First-principles data

DFT (r2SCAN) run on amorphous InGaZnO4 of low density (5.24 g/cm³), O atom (bonded to 1 In, 1 Ga and 1 Zn; 3.06 Å from the defect) at an O vacancy holding one H (charge -1; as H on metal; the missing O was bonded to 2 Ga and 2 Zn; nearest metals Ga at 1.8 Å, Zn at 2.5 Å, Ga at 2.9 Å, In at 3.3 Å and Zn at 3.5 Å) (remark: not checked against measurements; a learned potential made the glass; it may ionize in a larger cell; metals trap two of the electrons, and in HSE06 such forms are almost never as stable as charge +1; includes a lasting rearrangement of the glass; without the cell's charged background, about 0.2 eV higher per unit of positive charge; with the core hole its sign may differ) finished: O 1s binding energy shift in the initial-state approximation, relative to the O mean in the pristine film = 0.19 eV, O 1s binding energy shift in the initial-state approximation, relative to the same atom without the defect = -0.06 eV